When La<sub>2</sub>MoO<sub>6</sub> (space group P2<sub>1</sub>2<sub>1</sub>2<sub>1</sub>, No. 19) is calculated with r2SCAN, the total magnetic moment per atom is 0.00 μB/atom.